{"compound": "hydroxyl-terminated α-Al2O3(0001) at a bridging OH coverage of 15.3 nm⁻²", "system": "surface Al atom (bonded to 5 O; 1.4 Å below the adsorbate-free surface's top heavy atom) beside the adsorbed product of the step O-H* + MoF6 → O-MoF5* + HF, at a coverage of 0.73/nm²", "method": "PBEsol ΔSCF on r2SCAN+rVV10 geometries", "remark": "its lab check passed, but had no case like this; its calibration, in a metal, may not carry over; the product may have lower forms", "EB(Al 2p3/2) (adsorbate-free surface E_vac = 0, calibrated to one experimental line) [eV]": 77.85}